According to PBE, the (010) facet of GaAlSb$_2$ [Pmc2$_1$] (film thickness 22.7 Å) has a surface energy of 0.5 J/m2. According to optB88-vdW, the (010) surface of In3GaN4 [Cm] (6.9 Å film) (remark: doubtful: it includes the strain energy of another functional's geometry) has a surface energy of 1.5 J/m2. According to LDA, the (11$\bar{2}$0) facet of CdHgS$_2$ [P3m1] (film thickness 4.2 Å) (remark: doubtful: it includes the strain energy of another functional's geometry) has a surface energy of 0.4 J/m2. According to WC, the (100) surface of Pd2GeSi [Pmn21] (6.9 Å film) (remark: doubtful: it includes the strain energy of another functional's geometry) has a surface energy of 1.4 J/m2. According to PBEsol, the (100) facet of TaNiSi$_2$ [Pmn2$_1$] (film thickness 6.1 Å) (remark: doubtful: it includes the strain energy of another functional's geometry) has a surface energy of 1.6 J/m2. At the revPBE level, the (001) surface of Mo2C [Pbcn] (7.8 Å film) (remark: doubtful: it includes the strain energy of another functional's geometry) shows a surface energy of 3.1 J/m2. According to PET-OMAD-S (machine-learned potential), the (001) facet of B11 ZrAg [P4/nmm] (film thickness 19.6 Å) has a surface energy of 2.3 J/m2. At the PBE level, the (010) facet of TiCoSi [Pnma] (film thickness 5.5 Å) (remark: doubtful: it includes the strain energy of another functional's geometry) shows a surface energy of 2.4 J/m2. According to PBEsol, the (110) surface of PdNiSi2 [P21/m] (8.6 Å film) has a surface energy of 1.8 J/m2. According to PBEsol, the (100) facet of wurtzite-derived magnesium germanium nitride (film thickness 11.0 Å) has a surface energy of 1.8 J/m2. According to PW91, the (10$\bar{1}$0) facet of germanium telluride [P6$_3$/mmc] (film thickness 14.7 Å) (remark: doubtful: it includes the strain energy of another functional's geometry) has a surface energy of 0.2 J/m2. Measurements on GaP (zinc-blende, F-43m) find a surface energy of 1.9 J/m² ((110) face). According to PBE, the (11$\bar{2}$0) facet of wurtzite gallium phosphide (film thickness 5.7 Å) (remark: doubtful: it includes the strain energy of another functional's geometry) has a surface energy of 0.7 J/m2. At the MACE-MPA-0 (machine-learned potential) level, the (010) facet of NbTiO$_4$ [Cmmm] (film thickness 3.4 Å) shows a surface energy of 1.1 J/m2. At the PBE level, the (110) facet of chalcopyrite copper aluminum diselenide (film thickness 10.0 Å) shows a surface energy of 0.3 J/m2. According to PBE, the (0001) facet of WSn$_2$ [P6$_2$22] (film thickness 7.5 Å) has a surface energy of 0.9 J/m2. At the MACE-MPA-0 (machine-learned potential) level, the (100) surface of NiAgCu2 [I-4m2] (5.5 Å film) shows a surface energy of 1.2 J/m2. At the PBE level, the (010) surface of InGa2Al2As5 [Cm] (4.1 Å film) shows a surface energy of 0.5 J/m2. At the PET-OMat-S (machine-learned potential) level, the (100) facet of rutile vanadium dioxide (film thickness 4.6 Å) shows a surface energy of 1.0 J/m2. At the PET-OMat-S (machine-learned potential) level, the (100) facet of D023 titanium trialuminide (film thickness 5.8 Å) shows a surface energy of 1.6 J/m2. According to PBEsol, the (010) facet of Li$_3$AlGa$_2$S$_3$Se$_3$ [Cm] (film thickness 5.5 Å) has a surface energy of 0.5 J/m2. According to PBE, the (010) facet of TaW [Cmmm] (film thickness 6.9 Å) (remark: doubtful: it includes the strain energy of another functional's geometry) has a surface energy of 2.8 J/m2. According to optB88-vdW, the (100) surface of Hg4ZnTe5 [Imm2] (9.0 Å film) (remark: doubtful: it includes the strain energy of another functional's geometry) has a surface energy of 0.3 J/m2. At the PBE level, the (11$\bar{2}$0) facet of MgCd$_2$S$_2$Se [P3m1] (film thickness 8.4 Å) shows a surface energy of 0.4 J/m2. According to LDA, the (100) facet of FeB-type hafnium monosilicide (film thickness 17.0 Å) has a surface energy of 2.8 J/m2.